Calculated properties

| crystal | system | theory | remark | result |
|---|---|---|---|---|
| non-crystalline In–Ga–Zn oxide with [In]:[Ga]:[Zn] = 3:2:1 | 102 O atoms, pristine structure from quench run 8 | r2SCAN meta-GGA | not checked against measurements; a learned potential made the glass | initial-state O 1s core-electron binding energy (CEBE) relative to the mean of all O atoms, averaged across the 5 with bonds to 2 Ga and 1 Zn 0.05 eV; initial-state O 1s core-electron binding energy (CEBE) relative to the mean of all O atoms, averaged across the 13 with bonds to 2 In and 1 Ga -0.23 eV; initial-state O 1s core-electron binding energy (CEBE) relative to the mean of all O atoms, averaged across the 6 with bonds to 2 In and 2 Ga 0.42 eV; average initial-state O 1s binding energy shift of the 10 atoms coordinated by 2 In, 1 Ga and 1 Zn relative to the overall O average 0.10 eV; mean initial-state O 1s BE shift of the 9 atoms with 3 In nearest neighbors (vs. the overall O mean) -0.32 eV; initial-state O 1s core-electron binding energy (CEBE) relative to the mean of all O atoms, averaged across the 9 with bonds to 3 In and 1 Ga 0.16 eV |
| indium zinc oxide (amorphous, 2 In per 1 Zn) | 11 O atoms (those within 4 Å of the defect) at an O vacancy (charge +2; the missing O was bonded to 3 In; nearest metals In at 2.4 Å, In at 2.5 Å, Zn at 2.8 Å, In at 3.2 Å and In at 3.4 Å) | r2SCAN meta-GGA | not checked against measurements; a learned potential made the glass; without the cell's charged background, about 0.2 eV higher per unit of positive charge | average defect-induced change in the initial-state O 1s binding energy of the same atoms 0.23 eV |
| indium zinc oxide (amorphous, 1 In per 3 Zn) | 17 O atoms (those within 4 Å of the defect) at an O vacancy with one H 2.1 Å away (charge -1; as H on metal; the missing O was bonded to 2 In and 2 Zn; the metals nearest to the vacant site are Zn at 1.7 Å, In at 2.0 Å, Zn at 2.3 Å, In at 2.6 Å and Zn at 2.6 Å) | r2SCAN meta-GGA | not checked against measurements; a learned potential made the glass; it may ionize in a larger cell; metals trap two of the electrons, and in HSE06 such forms are almost never as stable as charge +1; without the cell's charged background, about 0.2 eV higher per unit of positive charge | average defect-induced change in the initial-state O 1s binding energy of the same atoms -0.09 eV |
| non-crystalline In–Ga–Zn oxide with [In]:[Ga]:[Zn] = 1:4:1 | 13 O atoms (those within 4 Å of the defect) at interstitial H (charge -1; as H on metal; nearest metals Ga at 1.6 Å, Ga at 1.8 Å, Zn at 2.8 Å, Ga at 3.1 Å and In at 3.2 Å) | r2SCAN meta-GGA | not checked against measurements; a learned potential made the glass; usually not the lowest form at this charge; without the cell's charged background, about 0.2 eV higher per unit of positive charge | average defect-induced change in the initial-state O 1s binding energy of the same atoms -0.13 eV |
| am-Ga<sub>2</sub>O<sub>3</sub> | 13 O atoms (those within 4 Å of the defect) at interstitial H (charge -1; as H on metal; nearest metals Ga at 1.5 Å, Ga at 2.6 Å, Ga at 3.4 Å, Ga at 3.4 Å and Ga at 3.5 Å) | r2SCAN meta-GGA | not checked against measurements; a learned potential made the glass; usually not the lowest form at this charge; without the cell's charged background, about 0.2 eV higher per unit of positive charge | average defect-induced change in the initial-state O 1s binding energy of the same atoms -0.06 eV |
| a-InGaZnO<sub>4</sub> (cooling rate 3 K/ps) | 12 non-hydroxyl O atoms (those within 4 Å of the defect) at interstitial H (charge -1; as a hydroxyl; nearest metals Ga at 2.4 Å, Zn at 2.4 Å, In at 2.5 Å, In at 2.8 Å and Ga at 3.3 Å) | r2SCAN meta-GGA | not checked against measurements; a learned potential made the glass; it may ionize in a larger cell; metals trap two of the electrons, and in HSE06 such forms are almost never as stable as charge +1; includes a lasting rearrangement of the glass; without the cell's charged background, about 0.2 eV higher per unit of positive charge | average defect-induced change in the initial-state O 1s binding energy of the same atoms -0.16 eV |
| non-crystalline In–Ga–Zn oxide with [In]:[Ga]:[Zn] = 2:1:2 | 13 O atoms (those within 4 Å of the defect) at an O vacancy (charge +2; the missing O was bonded to 2 In and 1 Ga; nearest metals Ga at 2.0 Å, In at 2.2 Å, In at 2.5 Å, Ga at 3.3 Å and Zn at 3.6 Å) | r2SCAN meta-GGA | not checked against measurements; a learned potential made the glass; includes a lasting rearrangement of the glass; without the cell's charged background, about 0.2 eV higher per unit of positive charge | average defect-induced change in the initial-state O 1s binding energy of the same atoms 0.19 eV |
| indium gallium oxide (amorphous, 1 In per 2 Ga) | 14 O atoms (those within 4 Å of the defect) at an O vacancy holding one H (charge -1; as H on metal; the missing O was bonded to 3 In and 1 Ga; nearest metals Ga at 1.8 Å, In at 2.2 Å, In at 2.4 Å, In at 2.7 Å and Ga at 2.8 Å) | r2SCAN meta-GGA | not checked against measurements; a learned potential made the glass; metals trap two of the electrons, and in HSE06 such forms are almost never as stable as charge +1; includes a lasting rearrangement of the glass; without the cell's charged background, about 0.2 eV higher per unit of positive charge | average defect-induced change in the initial-state O 1s binding energy of the same atoms 0.09 eV |
| gallium zinc oxide (amorphous, 1 Ga per 2 Zn) | 13 O atoms (those within 4 Å of the defect) at an O vacancy (charge +2; the missing O was bonded to 1 Ga and 3 Zn; nearest metals Zn at 2.5 Å, Zn at 2.7 Å, Zn at 2.8 Å, Zn at 2.9 Å and Ga at 3.0 Å) | r2SCAN meta-GGA | not checked against measurements; a learned potential made the glass; includes a lasting rearrangement of the glass; without the cell's charged background, about 0.2 eV higher per unit of positive charge | average defect-induced change in the initial-state O 1s binding energy of the same atoms -0.16 eV |
| non-crystalline In–Ga–Zn oxide with [In]:[Ga]:[Zn] = 4:1:1 | 18 non-hydroxyl O atoms (those within 4 Å of the defect) at an O vacancy holding two H (charge +2; as one H on metal and a hydroxyl; the missing O was bonded to 4 In; nearest metals In at 2.1 Å, In at 2.3 Å, In at 2.5 Å, In at 2.6 Å and Ga at 3.3 Å) | r2SCAN meta-GGA | not checked against measurements; a learned potential made the glass; without the cell's charged background, about 0.2 eV higher per unit of positive charge | average defect-induced change in the initial-state O 1s binding energy of the same atoms 0.23 eV |
| gallium zinc oxide (amorphous, 1 Ga per 5 Zn) | 12 O atoms (those within 4 Å of the defect) at an O vacancy holding one H (charge -1; as H on metal; the missing O was bonded to 1 Ga and 3 Zn; nearest metals Ga at 1.7 Å, Zn at 1.8 Å, Zn at 2.3 Å, Zn at 2.6 Å and Zn at 3.1 Å) | r2SCAN meta-GGA | not checked against measurements; a learned potential made the glass; it may ionize in a larger cell; metals trap two of the electrons, and in HSE06 such forms are almost never as stable as charge +1; without the cell's charged background, about 0.2 eV higher per unit of positive charge | average defect-induced change in the initial-state O 1s binding energy of the same atoms -0.16 eV |
| amorphous In-Zn oxide (In:Zn = 1:1) | 21 O atoms (those within 4 Å of the defect) at an O vacancy with one H 3.6 Å away (charge -1; as H on metal; the missing O was bonded to 1 In and 3 Zn; the metals nearest to the vacant site are In at 2.0 Å, Zn at 2.1 Å, In at 2.4 Å, In at 2.6 Å and Zn at 3.1 Å) | r2SCAN meta-GGA | not checked against measurements; a learned potential made the glass; it may ionize in a larger cell; metals trap two of the electrons, and in HSE06 such forms are almost never as stable as charge +1; without the cell's charged background, about 0.2 eV higher per unit of positive charge | average defect-induced change in the initial-state O 1s binding energy of the same atoms 0.03 eV |
| amorphous In-Ga-Zn oxide (In:Ga:Zn = 4:2:3) | 9 non-hydroxyl O atoms (those within 4 Å of the defect) at interstitial H (charge -1; as a hydroxyl; nearest metals Zn at 2.4 Å, In at 2.7 Å, In at 2.8 Å, In at 2.8 Å and Ga at 3.4 Å) | r2SCAN meta-GGA | not checked against measurements; a learned potential made the glass; it may ionize in a larger cell; metals trap two of the electrons, and in HSE06 such forms are almost never as stable as charge +1; includes a lasting rearrangement of the glass; without the cell's charged background, about 0.2 eV higher per unit of positive charge | average defect-induced change in the initial-state O 1s binding energy of the same atoms 0.04 eV |
| gallium zinc oxide (amorphous, 1 Ga per 1 Zn) | 14 O atoms (those within 4 Å of the defect) at an O vacancy holding one H (charge -1; as H on metal; the missing O was bonded to 2 Ga and 2 Zn; nearest metals Ga at 1.1 Å, Ga at 1.7 Å, Zn at 2.3 Å, Zn at 2.4 Å and Zn at 3.5 Å) | r2SCAN meta-GGA | not checked against measurements; a learned potential made the glass; metals trap two of the electrons; without the cell's charged background, about 0.2 eV higher per unit of positive charge | average defect-induced change in the initial-state O 1s binding energy of the same atoms -0.01 eV |
| a-SiO<sub>2</sub>/β-Ga<sub>2</sub>O<sub>3</sub>(001) | model's 72 O atoms bonded to two Si in the amorphous SiO2 in a stack | PBEsol on HSE06 geometries | atoms' shifts narrowly missed their lab check; one small model of the interface; includes this model's interface dipole | mean initial-state O 1s binding-energy shift (relative to the mean line inside the β-Ga2O3) -0.59 eV; lowest initial-state O 1s binding-energy shift (relative to the mean line inside the β-Ga2O3) -0.94 eV; highest initial-state O 1s binding-energy shift (relative to the mean line inside the β-Ga2O3) 0.19 eV |
| non-crystalline In–Ga–Zn oxide with [In]:[Ga]:[Zn] = 1:3:2 | 13 O atoms (those within 4 Å of the defect) at an O vacancy holding one H (charge +1; as H on metal; the missing O was bonded to 2 Ga and 1 Zn; nearest metals Ga at 1.8 Å, Zn at 2.0 Å, Ga at 2.8 Å, Zn at 3.3 Å and Ga at 3.5 Å) | r2SCAN meta-GGA | not checked against measurements; a learned potential made the glass; includes a lasting rearrangement of the glass; without the cell's charged background, about 0.2 eV higher per unit of positive charge | average defect-induced change in the initial-state O 1s binding energy of the same atoms -0.03 eV |
| am-In<sub>2</sub>O<sub>3</sub> | 108 O atoms, pristine structure from quench run 5 | r2SCAN meta-GGA | not checked against measurements; a learned potential made the glass | mean initial-state O 1s BE shift of the 30 atoms with 3 In nearest neighbors (vs. the overall O mean) -0.27 eV; mean initial-state O 1s BE shift of the 76 atoms with 4 In nearest neighbors (vs. the overall O mean) 0.10 eV |